First-principles data

one B-for-Si substitution 4.4 Å deep in tetragonal WSi2(112) with Si termination / rev-vdW-DF2 / height of B relative to the top atomic plane of the clean surface -4.55 angstrom / B displacement from the ideal lattice site 0.20 angstrom / closest boron–silicon contact distance 2.41 angstrom / closest boron–tungsten contact distance 2.49 angstrom / AIM atomic charge q_B -0.51 e / greatest distance moved by a host atom 0.34 angstrom